Computed values

1. CaGd2O4 in Fd-3m, at 300 K: r2SCAN median mean free path of heat-carrying phonons 150 nm, median velocity of the phonons responsible for heat conduction 2.6 km s⁻¹, median relaxation time τ of the heat carriers 51 ps